DFT results

formula, symmetry, system, theory, result
monoclinic Ba3SrIr, "Cc, monoclinic", Mössbauer signal from 193Ir nuclei, r2SCAN+rVV10, Ir isomer shift relative to Ir metal 3.15 mm/s; Mössbauer quadrupole splitting of iridium -1.06 mm/s; Vzz at the Ir nucleus -6.39 ×10²¹ V/m²; η of the EFG at Ir 0.70
monoclinic ordered Rb0.5K0.5FeS2, "C2, monoclinic", -, r2SCAN with spin–orbit coupling, magnetic anisotropy constant K 0.037 MJ/m³; magnetocrystalline anisotropy (MCA) 0.023 meV per magnetic atom
Cs3RbAu2Sb2, Pm, -, r2SCAN+rVV10, magnitude of the Au quadrupole coupling constant 681 MHz; highest NQR transition frequency for Au 342 MHz
orthorhombic NiIr2, "Cmcm, orthorhombic", -, r2SCAN with spin–orbit coupling, magnetic anisotropy constant K 0.045 MJ/m³; magnetocrystalline anisotropy (MCA) 0.011 meV per magnetic atom